Pu2BiSb [P4/mmm, tetragonal] by BEEF-vdW → theoretical E_gap 0.0 eV
Hf3Co2Li3 [P-62m] by OFR2 → theoretical E_gap 0.0 eV
SnGe2SeTe2 [Cm, monoclinic] by HSE06 → theoretical E_gap 0.4 eV
(11-20) Ti2PtCuAl2 surface [P-6m2, hexagonal], 4.3-Å-thick slab by HSE06 → theoretical E_gap 0.0 eV